DFT results

| Crystal | System | Method | Remark | Outward E_kin of N after escape (estimate for 6.583 eV recoil) [eV] | Outward E_kin of N after escape (estimate for 9.029 eV recoil) [eV] |
|---|---|---|---|---|---|
| (0001) surface of ruthenium, initially bare, with 1.3 nitrogen atoms added per square nanometer | recoil ejection of N from the surface, outermost N atom with 3 N-Ru bonds to the surface, recoil along the outward surface normal, 0.76 nm² cell, 0 K | r2SCAN molecular dynamics | not checked against measurements | 0.16 | 2.69 |